At the DFT-LDA level, MgPt2In (Cmcm) shows a calculated band gap of 0.00 eV.
According to DFT-LDA, trigonal Ti3S4Te2 (P3m1) (remark: doubtful: it includes the strain energy of another functional's geometry) has a formation energy of -1.22 eV/atom.
At the SevenNet-l3i5 (machine-learned potential) level, Ni3Sn (P63/mmc) (-0.8% biaxial strain in the (10-10) plane) (remark: without LO-TO splitting) shows a highest zone-center phonon of 267 cm-1.
According to MACE-MPA-0 (machine-learned potential), cubic Na3AuO (Pm-3m) (+3% biaxial strain parallel to (001), zero out-of-plane strain) has an energy relative to the unstrained cell of 9.358 meV/atom and a mean in-plane stress, positive in tension of 2.293 GPa.